Calculated properties

Task: estimate the r2SCAN result for the Mo-Cu-Ru-Ni compound MoCu₃RuNi₃ [Amm2].
Answer: volume 12 Å³ per atom

Q: What does MACE-MPA-0 (machine-learned potential) give for the Mn-Co compound MnCo [Pm-3m] (+1.5% uniaxial deformation along [001])?
A: The volume is 12 Å³ per atom.

Task: estimate the MACE-MPA-0 (machine-learned potential) result for Ba₂SnAsBi [Cmc2₁].
Answer: volume 38 Å³ per atom

Task: estimate the PET-OMat-S (machine-learned potential) result for silver zinc gallium selenide (AgZn₂GaSe₄) [Pm].
Answer: volume 25 Å³ per atom